Calculated properties

Task: estimate the N12-SX result for Cd3Zn3S4Se2 (C2/m).
Answer: calculated bandgap 0.78 eV

Task: estimate the DFT (r2SCAN) result for orthorhombic SnTi8GeN4O2 (No. 44) ((001) biaxial strain, ε = -3.6%) (remark: doubtful).
Answer: E(ε) − E(0) 38.95 meV atom⁻¹